Calculated properties

antipolar orthorhombic Pbca HfO₂ with a tellurium cation fraction of 3.12% (zero stress, one Hf₃₁TeO₆₄ special quasirandom structure (SQS)) was studied in GGA-PBEsol (remark: not checked against measurements), where its min(a_pc, b_pc, c_pc) equals 5.000 Å, its b_pc (a_pc ≤ b_pc ≤ c_pc) equals 5.056 Å and its longest pseudocubic lattice parameter equals 5.226 Å.